Simulation summary

Crystal	Symmetry	Case	Functional	Result
Al8SbAs7	F-43m	Mn on Al's site, an ordered alloy, on the 16e site with 3 As + 1 Sb neighbours at a mean 2.49 Å	DD-RSH-CAM	minimum Mn–As interatomic distance in charge state 0 2.53 angstrom; Mn dopant offset from the lattice site at q = 0 0.16 angstrom; minimum Mn–As interatomic distance in charge state -1 2.55 angstrom; Mn dopant offset from the lattice site at q = -1 0.13 angstrom
zinc-blende aluminum arsenide	F4̄3m	interstitial manganese	HSE06	minimum Mn–As interatomic distance in charge state +2 2.51 angstrom; minimum Mn–As interatomic distance in charge state +1 2.44 angstrom; minimum Mn–As interatomic distance in charge state 0 2.49 angstrom